First-principles data

Calculations on AgAuZnGeTe<sub>4</sub> in I-4 with PET-OMAD-S (machine-learned potential) yield a bulk modulus B of 50 GPa. With PBEsol, we obtain for V<sub>4</sub>W in I4/m a bulk modulus B of 219 GPa. With PET-OMat-S (machine-learned potential), we obtain for Pt<sub>3</sub>Ir<sub>2</sub>Co<sub>5</sub> in P3m1 a bulk modulus B of 230 GPa. With MACE-MPA-0 (machine-learned potential), we obtain for Ba<sub>4</sub>GaTaO<sub>8</sub> in Cmmm a bulk modulus B of 94 GPa.